Computed values

[r2SCANh] ordered Ba0.75Sr0.1875Ca0.0625TiO3 (I4mm): calculated band gap including spin-orbit coupling = 3.11 eV, crystallographic density D_x = 5.73 g/cc, energy relative to the most stable decomposition products = 11 meV atom⁻¹
[r2SCAN's bands with HSE06's correction to the gap (with spin-orbit coupling)] Ge3Si (P-4m2), temperature: 300, carriers: holes, doping: 19: calculated band gap including spin-orbit coupling = 0.84 eV
[r2SCANh] Zr4Mo7TeO32 (P1): calculated band gap including spin-orbit coupling = 4.07 eV, crystallographic density D_x = 4.88 g/cc, energy relative to the most stable decomposition products = 22 meV atom⁻¹
[r2SCANh] Mg15GeSe8S8 (Fmm2): calculated band gap including spin-orbit coupling = 2.51 eV, crystallographic density D_x = 2.80 g/cc, energy relative to the most stable decomposition products = 65 meV atom⁻¹
[r2SCANh] PbMg8Hg7Zn16S32 (P-42m): calculated band gap including spin-orbit coupling = 1.88 eV, crystallographic density D_x = 4.58 g/cc, energy relative to the most stable decomposition products = 46 meV atom⁻¹
[HSE] Sr12Lu23SbO48 (Cm): calculated band gap including spin-orbit coupling = 3.25 eV
[r2SCANh] LuGa7Al8As8P8 (P1): calculated band gap including spin-orbit coupling = 2.20 eV, crystallographic density D_x = 4.07 g/cc, energy relative to the most stable decomposition products = 83 meV atom⁻¹
[HSE] Y35BiMo6O72 (P1): calculated band gap including spin-orbit coupling = 2.71 eV